DFT results

Task: estimate the r2SCAN + spin-orbit coupling result for K2Y2TiS6 [C2/m].
Answer: valence spin splitting 0.00 meV, valence spin splitting coefficient α 0.00 eV Å, conduction spin splitting 0.00 meV and conduction spin splitting coefficient α 0.00 eV Å